DFT results

In3PAs2 (Pmm2, no. 25), +2% biaxial strain in the (001) plane
functional: PBEsol
remark: without LO-TO splitting
highest Γ-point phonon frequency: 308 cm⁻¹

Ni9V4Dy3C2 (P6/mmm, no. 191)
functional: PBE
E_f: -0.13 eV/atom

Sr4Bi2O (I4/mmm)
functional: HSE06@PBE
calculated smallest direct gap: 1.619 eV

Cu4NF (P-43m)
functional: SevenNet-l3i5 (machine-learned potential)
remark: without LO-TO splitting
highest Γ-point phonon frequency: 609 cm⁻¹